First-principles data

| crystal | space group | system | theory | remark | result |
|---|---|---|---|---|---|
| TaNbC2 | R-3m | -1.5% biaxial strain in the (0001) plane | PET-MAD-S 1.6 (machine-learned potential) | - | strain energy 5.389 meV/atom; average in-plane normal stress (+ tensile, − compressive) -5.281 GPa |
| ReMoS₂Se₂ | - | 2D sheet, +0.5% equibiaxial in-plane strain | PET-OMat-S (machine-learned potential) | - | strain energy 0.515 meV/atom; average in-plane stress σ2D (+ tensile, − compressive) 0.538 N/m |
| Sn3SeTe2 | C2/m | +1.6% uniaxial strain along [010], other dimensions held | DFT (r2SCAN) | - | strain energy 1.869 meV/atom; σ_uniaxial (tensile > 0) 1.226 GPa |
| GeSi₅ | #44 | +3% strain applied along the [001] axis | Tersoff (force field) | - | strain energy 5.509 meV/atom; σ_uniaxial (tensile > 0) 2.925 GPa |
| SnGe₅Si₂ | #160 | (0001) plane strained biaxially by -0.75% | PET-OMAD-S (machine-learned potential) | - | strain energy 1.156 meV/atom; average in-plane normal stress (+ tensile, − compressive) -1.076 GPa |
| Al₃In₂N₅ | #160 | (0001) plane strained biaxially by -1% | PET-MAD-S 1.6+D3(BJ) (machine-learned potential) | - | strain energy 2.794 meV/atom; average in-plane normal stress (+ tensile, − compressive) -3.835 GPa |
| K2AgGaCl6 | Fm-3m | -1% biaxial strain in the (111) plane | DFT-PBEsol | - | strain energy 0.935 meV/atom; average in-plane normal stress (+ tensile, − compressive) -0.404 GPa |
| SiGe | #44 | (001) plane strained biaxially by +1% | Tersoff (force field) | - | strain energy 2.402 meV/atom; average in-plane normal stress (+ tensile, − compressive) 1.793 GPa |
| NaCaAsO4 | Pnma | +3% biaxial strain in the (001) plane | DFT-PBE | doubtful | strain energy 9.063 meV/atom |
| PbSiGe₂ | #25 | uniaxial strain ∥ [100]: +4.5%, transverse dimensions constant | rev-vdW-DF2 | - | strain energy 13.88 meV/atom; σ_uniaxial (tensile > 0) 3.444 GPa |
| WTaSe₄ | #12 | +3% strain applied along the [001] axis | PBE+D3(BJ) | - | strain energy 8.678 meV/atom; σ_uniaxial (tensile > 0) 4.650 GPa |
| CaSO4 | F-43m | +1% uniaxial strain along [111] | PBEsol+D3(BJ) | - | strain energy 0.139 meV/atom; σ_uniaxial (tensile > 0) 0.181 GPa |
| WTiGe | #189 | (112̄0) plane strained biaxially by -0.5% | MACE-MPA-0 (machine-learned potential) | - | strain energy 0.708 meV/atom; average in-plane normal stress (+ tensile, − compressive) -1.448 GPa |
| GaIn₃Sc₂N₆ | #99 | -1.2% strain applied along the [001] axis | DFT-PBE | - | strain energy 1.142 meV/atom; σ_uniaxial (tensile > 0) -2.436 GPa |
| Ge7Si | P3m1 | +3% biaxial strain in the (0001) plane, other dimensions held | Tersoff (force field) | - | strain energy 23.48 meV/atom; average in-plane normal stress (+ tensile, − compressive) 5.261 GPa |
| Nb3ZrO8 | Cmmm | +3.6% biaxial strain in the (010) plane | DFT-PBEsol | - | strain energy 41.45 meV/atom; average in-plane normal stress (+ tensile, − compressive) 17.63 GPa |